First-principles data

TaMoSe₄ [Cm, #8], freestanding sheet, 1 ML by DFT (LDA) => average DOS within approximately ±0.2 eV of the Fermi level 0.615 states/eV per atom
copper gallium disulfide [P3m1, #156] by DFT-PBE => average DOS within approximately ±0.2 eV of the Fermi level 0.132 states/eV per atom, Fermi velocity averaged over the Fermi surface 2.291 10⁵ m/s
bcc elemental iron(111) slab, d_slab = 4.9 Å by DFT-PBE (remark: doubtful) => average DOS within approximately ±0.2 eV of the Fermi level 1.182 states/eV per atom
TaW₃Si₈(010) slab [Cmmm, #65], d_slab = 11.8 Å by DFT-PBE => average DOS within approximately ±0.2 eV of the Fermi level 0.427 states/eV per atom
ordered Si₁.₅Ge₀.₅C(11-20) slab [P3m1, #156], d_slab = 4.9 Å by DFT-PBEsol => average DOS within approximately ±0.2 eV of the Fermi level 0.304 states/eV per atom
ordered Hf₀.₅Ti₀.₅N(100) slab [P4/nmm, #129], d_slab = 9.4 Å by DFT-PBEsol => average DOS within approximately ±0.2 eV of the Fermi level 0.363 states/eV per atom
TiNi₃Al₂(11-20) slab [P-3m1, #164], d_slab = 6.1 Å by DFT-PBE => average DOS within approximately ±0.2 eV of the Fermi level 0.621 states/eV per atom
orthorhombic nickel monogermanide(001) slab, d_slab = 8.6 Å by revPBE => average DOS within approximately ±0.2 eV of the Fermi level 0.484 states/eV per atom
NiSi2 [Fm-3m] by DFT-PBE => average DOS within approximately ±0.2 eV of the Fermi level 0.293 states/eV per atom, Fermi velocity averaged over the Fermi surface 6.760 10⁵ m/s
ordered TiGe₀.₅Si₁.₅(100) slab [C2, #5], d_slab = 8.4 Å by RPBE => average DOS within approximately ±0.2 eV of the Fermi level 0.466 states/eV per atom
B32 NaIn(001) slab, d_slab = 9.3 Å by DFT-PBE => average DOS within approximately ±0.2 eV of the Fermi level 0.540 states/eV per atom
pyrite-type palladium diantimonide(001) slab, d_slab = 9.7 Å by vdW-DF-C09 => average DOS within approximately ±0.2 eV of the Fermi level 0.427 states/eV per atom